Calculated properties

Compound  Space group  System  Method  Remark  Result
As<sub>2</sub>O<sub>5</sub>  P2<sub>1</sub>2<sub>1</sub>2<sub>1</sub>, orthorhombic  fluorine at the oxygen position  r²SCAN, against HSE06's band edges  -  depth of the donor charge transition level from the CBM 0.66 eV; trap depth of the deepest defect level, relative to the nearest band edge 0.66 eV
SnV<sub>4</sub>O<sub>12</sub>  C2, monoclinic  chromium at the vanadium position  r²SCAN, against HSE06's band edges  -  depth of the donor charge transition level from the CBM 1.93 eV; acceptor transition level relative to the valence band maximum 3.37 eV; trap depth of the deepest defect level, relative to the nearest band edge 1.93 eV; defect luminescence band maximum 1.44 eV; classical capture barrier 0.59 eV
Zn<sub>3</sub>BeS<sub>4</sub>  R3m, rhombohedral  tin at the sulfur position  r²SCAN, against HSE06's band edges  -  depth of the donor charge transition level from the CBM 2.19 eV; acceptor transition level relative to the valence band maximum 2.36 eV; trap depth of the deepest defect level, relative to the nearest band edge 1.64 eV
K<sub>2</sub>Zn<sub>2</sub>O<sub>3</sub>  P2<sub>1</sub>/c, monoclinic  nickel interstitial  r²SCAN, against HSE06's band edges  -  depth of the donor charge transition level from the CBM 0.76 eV; trap depth of the deepest defect level, relative to the nearest band edge 1.13 eV
ZnCN2  I-42d  interstitial Fe  r²SCAN, against HSE06's band edges  -  depth of the donor charge transition level from the CBM 2.08 eV; acceptor transition level relative to the valence band maximum 3.52 eV; trap depth of the deepest defect level, relative to the nearest band edge 2.17 eV
SnWO4  Pnna  interstitial Fe  r²SCAN, against HSE06's band edges  -  depth of the donor charge transition level from the CBM 0.40 eV; trap depth of the deepest defect level, relative to the nearest band edge 0.76 eV
Pb<sub>3</sub>ZrTi<sub>2</sub>O<sub>9</sub>  Pmm2, orthorhombic  antimony at the titanium position  r²SCAN, against HSE06's band edges  -  depth of the donor charge transition level from the CBM 0.84 eV; acceptor transition level relative to the valence band maximum 2.55 eV; trap depth of the deepest defect level, relative to the nearest band edge 0.84 eV; defect luminescence band maximum 1.11 eV; classical capture barrier 0.29 eV
MgHg2Cd2Se5  I-4m2  interstitial Cu  a hydrogen-like model (on r²SCAN+rVV10's band mass)  a hydrogen-like estimate  depth of the donor charge transition level from the CBM 0.01 eV; trap depth of the deepest defect level, relative to the nearest band edge 0.01 eV
C<sub>2</sub>F<sub>6</sub>  C2/m, monoclinic  chlorine interstitial  r²SCAN+rVV10, against HSE06's band edges  -  depth of the donor charge transition level from the CBM 9.70 eV; acceptor transition level relative to the valence band maximum 5.99 eV; trap depth of the deepest defect level, relative to the nearest band edge 5.18 eV
AlSiCN  P3m1, trigonal  sulfur interstitial  r²SCAN, against HSE06's band edges  -  depth of the donor charge transition level from the CBM 3.36 eV; trap depth of the deepest defect level, relative to the nearest band edge 1.06 eV
AgHg<sub>2</sub>AlSe<sub>4</sub>  I-42m, tetragonal  sulfur interstitial  r²SCAN+rVV10, against HSE06's band edges  -  depth of the donor charge transition level from the CBM 0.60 eV; trap depth of the deepest defect level, relative to the nearest band edge 0.38 eV
YAl<sub>2</sub>N<sub>3</sub>  Cmc2<sub>1</sub>, orthorhombic  lithium interstitial  a hydrogen-like model (on r²SCAN's band mass)  a hydrogen-like estimate  depth of the donor charge transition level from the CBM 0.05 eV; trap depth of the deepest defect level, relative to the nearest band edge 0.05 eV
ordered Ge<sub>0.75</sub>Si<sub>0.25</sub>O<sub>2</sub>  P3<sub>2</sub>21, trigonal  hydrogen interstitial  r²SCAN, against HSE06's band edges  -  depth of the donor charge transition level from the CBM 1.36 eV; trap depth of the deepest defect level, relative to the nearest band edge 1.36 eV; formation energy of H_i⁺ at the VBM relative to H<sub>2</sub> gas -2.47 eV
cubic SrTiO3  Pm-3m  Te on Ti's site  r²SCAN, against HSE06's band edges  -  depth of the donor charge transition level from the CBM 0.03 eV; trap depth of the deepest defect level, relative to the nearest band edge 0.03 eV
antifluorite Mg<sub>2</sub>C  -  gold interstitial  r²SCAN, against HSE06's band edges  -  depth of the donor charge transition level from the CBM 0.20 eV; trap depth of the deepest defect level, relative to the nearest band edge 0.28 eV
Bi<sub>4</sub>As<sub>2</sub>Se<sub>3</sub>  P-3m1, trigonal  nickel interstitial  r²SCAN+rVV10, against HSE06's band edges  -  depth of the donor charge transition level from the CBM 0.23 eV; trap depth of the deepest defect level, relative to the nearest band edge 0.23 eV
pyrochlore Sc<sub>2</sub>Si<sub>2</sub>O<sub>7</sub>  Fd-3m, cubic  hydrogen interstitial  r²SCAN, against HSE06's band edges  -  depth of the donor charge transition level from the CBM 1.83 eV; trap depth of the deepest defect level, relative to the nearest band edge 1.83 eV; acceptor transition level relative to the valence band maximum 3.85 eV; formation energy of H_i⁺ at the VBM relative to H<sub>2</sub> gas -1.05 eV
Cu10Hg3Zn2Sn5S20  C2  interstitial H  a hydrogen-like model (on r²SCAN's band mass)  a hydrogen-like estimate  depth of the donor charge transition level from the CBM 0.01 eV; trap depth of the deepest defect level, relative to the nearest band edge 0.01 eV
Sn<sub>3</sub>O<sub>4</sub>  P2<sub>1</sub>/c, monoclinic  phosphorus at the tin position  a hydrogen-like model (on r²SCAN+rVV10's band mass)  a hydrogen-like estimate  depth of the donor charge transition level from the CBM 0.06 eV; trap depth of the deepest defect level, relative to the nearest band edge 0.06 eV
Bi<sub>3</sub>Ga<sub>5</sub>O<sub>12</sub>  Ia-3d, cubic  carbon interstitial  r²SCAN, against HSE06's band edges  -  depth of the donor charge transition level from the CBM 1.78 eV; acceptor transition level relative to the valence band maximum 2.63 eV; trap depth of the deepest defect level, relative to the nearest band edge 1.97 eV
Al<sub>7</sub>BN<sub>8</sub>  Cm, monoclinic  sodium interstitial  r²SCAN, against HSE06's band edges  -  depth of the donor charge transition level from the CBM 1.68 eV; trap depth of the deepest defect level, relative to the nearest band edge 1.68 eV
Hg2Ge2AsP3  C2  interstitial Al  a hydrogen-like model (on r²SCAN's band mass)  a hydrogen-like estimate  depth of the donor charge transition level from the CBM 0.00 eV; trap depth of the deepest defect level, relative to the nearest band edge 0.02 eV
Cu<sub>2</sub>In<sub>2</sub>Te<sub>3</sub>S  C2, monoclinic  aluminum interstitial  a hydrogen-like model (on r²SCAN+rVV10's band mass)  a hydrogen-like estimate  depth of the donor charge transition level from the CBM 0.01 eV
AgMg2InSe4  Cm  interstitial Li  a hydrogen-like model (on r²SCAN+rVV10's band mass)  a hydrogen-like estimate  depth of the donor charge transition level from the CBM 0.03 eV; trap depth of the deepest defect level, relative to the nearest band edge 0.03 eV
gamma-orthorhombic B  -  substitutional copper impurity  r²SCAN, against HSE06's band edges  -  depth of the donor charge transition level from the CBM 1.25 eV; acceptor transition level relative to the valence band maximum 1.90 eV; trap depth of the deepest defect level, relative to the nearest band edge 0.97 eV
wurtz-stannite Cu<sub>2</sub>CdSiS<sub>4</sub>  -  hydrogen interstitial  r²SCAN, against HSE06's band edges  -  depth of the donor charge transition level from the CBM 1.11 eV; trap depth of the deepest defect level, relative to the nearest band edge 1.11 eV; acceptor transition level relative to the valence band maximum 1.23 eV; formation energy of interstitial H⁺ with the Fermi level at the valence band maximum 0.84 eV
monoclinic ZrO<sub>2</sub>  -  ruthenium at the zirconium position  r²SCAN, against HSE06's band edges  -  depth of the donor charge transition level from the CBM 2.68 eV
vysotskite (PdS)  P4<sub>2</sub>/m, tetragonal  indium at the palladium position  a hydrogen-like model (on r²SCAN's band mass)  a hydrogen-like estimate  depth of the donor charge transition level from the CBM 0.02 eV; trap depth of the deepest defect level, relative to the nearest band edge 0.02 eV
moganite (SiO2)  C2/c  Cr on Si's site  r²SCAN, against HSE06's band edges  -  depth of the donor charge transition level from the CBM 5.66 eV; acceptor transition level relative to the valence band maximum 5.24 eV; trap depth of the deepest defect level, relative to the nearest band edge 2.53 eV; defect luminescence band maximum 3.87 eV; classical capture barrier 2.75 eV
MgBe<sub>2</sub>S<sub>3</sub>  Cc, monoclinic  antimony at the sulfur position  r²SCAN, against HSE06's band edges  -  depth of the donor charge transition level from the CBM 2.47 eV; acceptor transition level relative to the valence band maximum 2.43 eV; trap depth of the deepest defect level, relative to the nearest band edge 1.69 eV
AgCuInGaTe<sub>4</sub>  I-4, tetragonal  chlorine interstitial  r²SCAN+rVV10, against HSE06's band edges  -  depth of the donor charge transition level from the CBM 0.79 eV; acceptor transition level relative to the valence band maximum 0.43 eV; trap depth of the deepest defect level, relative to the nearest band edge 0.43 eV
orthorhombic CaTiO3  Pnma  interstitial Pd  r²SCAN, against HSE06's band edges  -  depth of the donor charge transition level from the CBM 0.84 eV; trap depth of the deepest defect level, relative to the nearest band edge 1.25 eV